DFT results

Crystal, Space group, Theory, Result
Eu3Al2P4, "C2/c, no. 15", DFT (r2SCAN), "unscreened plasma frequency 0.25 eV; RMS Fermi velocity 1.25 ×10⁵ m/s; plasma frequency along the direction where it is lowest 0.20 eV; ω_p,max 0.29 eV; best-axis ρλ 810 ×10⁻¹⁶ Ω m²; transport spin polarisation 100 %"
NbW3Fe8, P3m1, DFT (r2SCAN), "unscreened plasma frequency 2.63 eV; RMS Fermi velocity 2.53 ×10⁵ m/s; resistivity–mean free path product (ρλ) 19.1 ×10⁻¹⁶ Ω m²; plasma frequency along the direction where it is lowest 2.40 eV; ω_p,max 2.74 eV; best-axis ρλ 18.4 ×10⁻¹⁶ Ω m²"
Sr3LaB24, "Cmmm, no. 65", DFT (r2SCAN), "unscreened plasma frequency 3.10 eV; RMS Fermi velocity 8.55 ×10⁵ m/s; resistivity–mean free path product (ρλ) 44.3 ×10⁻¹⁶ Ω m²; plasma frequency along the direction where it is lowest 2.35 eV; ω_p,max 3.44 eV; best-axis ρλ 35.9 ×10⁻¹⁶ Ω m²"
AuZr4S8, "F-43m, no. 216", DFT (r2SCAN), unscreened plasma frequency 2.22 eV; RMS Fermi velocity 3.78 ×10⁵ m/s; resistivity–mean free path product (ρλ) 38.7 ×10⁻¹⁶ Ω m²